Within rev-vdW-DF2, NH3 adsorbed on Mo(110) is found to have a d_min(N–Mo), adsorbate N to surface Mo of 2.30 angstrom and a nitrogen–hydrogen bond length in the adsorbate of 1.02 angstrom.